LDA gives BiIn₂SbS₂ (Cm) a hole conductivity effective mass (directional harmonic mean) of 0.482 m₀.

HSE06 gives BiFrCl₆ (R3̄) (remark: doubtful) a hole conductivity effective mass (directional harmonic mean) of 6.485 m₀.

mTASK predicts that ordered Pb₂CdS₁.₅Se₁.₅ (C2/m) has a hole conductivity effective mass (directional harmonic mean) of 0.318 m₀.

WC+SOC gives AlNaS₂ (P3̄m1) (remark: doubtful) a hole conductivity effective mass (directional harmonic mean) of 0.774 m₀.

HSE06 predicts that Ge₂SO₃ (Cm) has a hole conductivity effective mass (directional harmonic mean) of 0.477 m₀.

r²SCAN predicts that NaRhS2 (R-3m) has a hole conductivity effective mass (directional harmonic mean) of 1.389 m₀.

r2SCAN+D4 predicts that LiCuAl2Te4 (I-4) has a hole conductivity effective mass (directional harmonic mean) of 0.449 m₀.

r2SCAN+D4 predicts that In₂SSe₂ (I4₁md) has a hole conductivity effective mass (directional harmonic mean) of 0.523 m₀.